Calculated properties

Within rMS-RPBEl, a neutral vacancy on the Ti sublattice in tetragonal Zr₂TiNbN₄ (P4mm) (periodic cell with 32 atoms) is found to have a density of states within about 0.4 eV of the Fermi level of 0.364 states/eV per atom.

Within PET-OMat-S+D3(BJ) (machine-learned potential), a neutral vacancy on the Zn sublattice (site 2 of 5) in monoclinic ordered Mg₀.₁₂₅Cd₀.₂₅Zn₀.₆₂₅O (Pm) (supercell size: 32 atoms, reference: pure elements) is found to have a formation energy of 5.35 eV.

A substitutional I impurity at the Br site (site 2 of 2) in tetragonal Cs₂TaSBr₅ (I4mm) (substitution level 1/20) was studied in DFT-PBEsol, where its substitution energy equals 0.58 eV.

Within DFT-PBEsol, a (110)-oriented surface of tetragonal Pt₅Zn₄Ga (P4/mmm) (8.0 Å slab) is found to have a surface energy of 1.73 J/m2.

Within r2SCAN+SOC, a neutral In-on-Au antisite in BaAuIn2Ge (I4mm) (25-atom cell, from the pure elements) (remark: doubtful: it includes the strain energy of another functional's geometry) is found to have a formation energy of 0.89 eV.

LaScTiIr2 (I-4m2) was studied in DFT-r2SCAN, where its volume equals 21.0 Å³/atom.

Within DFT-PBEsol, a neutral vacancy on the La sublattice in trigonal Mg₆La₂Si₃ (P31m) (periodic cell with 66 atoms) is found to have a density of states within about 0.4 eV of the Fermi level of 0.316 states/eV per atom.

A (110)-oriented surface of tetragonal Mg₂CdN₂ (I4/mmm) (8.8 Å slab) was studied in DFT-HSE06, where its calculated smallest direct gap equals 1.430 eV.

A neutral vacancy on the Cr sublattice (site 2 of 2) in rhombohedral ZnCr₂SnO₆ (R3) (periodic cell with 40 atoms) was studied in DFT-PBEsol, where its net spin moment of the cell equals 18 μB and its largest spin moment on one atom equals 2.420 μB.

Within DFT-HSE06, rhombohedral Ba₂LaTaO₆ (R-3) is found to have a calculated widest gap near the Fermi level of 5.183 eV and a calculated gap between filled and empty levels of 5.183 eV.

A (110)-oriented surface of cubic ZrCoNiSn (F-43m) (4.4 Å slab) was studied in MACE-MPA-0 (machine-learned potential), where its surface energy equals 1.30 J/m2.

Within MEAM (force field), a (110)-oriented surface of orthorhombic FeCoNi₄ (Pmm2) (6.0 Å slab) is found to have a surface energy of 1.76 J/m2.

Within MACE-MPA-0 (machine-learned potential), orthorhombic Ga₃Al₂B₃P₈ (P222) is found to have a shear modulus (Hill average) of 43.46 GPa, a Young's modulus (Hill average) of 111.5 GPa, a Poisson's ratio (Hill average) of 0.282, a Vickers hardness (empirical estimate) of 6.563 GPa, a longitudinal speed of sound in a polycrystal of 6.588 km/s and a transverse speed of sound in a polycrystal of 3.627 km/s.

Within DFT-HSE06, neutral Al on the Nb site (15-fold site) in orthorhombic Nb₃AlC (Cmcm) (supercell size: 30 atoms, reference: pure elements) (remark: doubtful: it includes the strain energy of another functional's geometry) is found to have a formation energy of 1.56 eV.

Si substituting for Zn in ilmenite-type ZnTiO3 (R-3) (1 in 8) was studied in SOGGA, where its net spin moment of the cell equals 2 μB and its largest spin moment on one atom equals 0.276 μB.

A neutral Cs vacancy in Cs2NaAsBr6 (Fm-3m) (30-atom cell, from the pure elements) was studied in DFT-HSE06 (remark: doubtful: it includes the strain energy of another functional's geometry), where its formation energy equals 5.19 eV.